Simulation summary

Cu2 Na4 P1 Sb1 (Amm2); r2SCAN (remark: without LO-TO splitting); top optical phonon: 360 cm⁻¹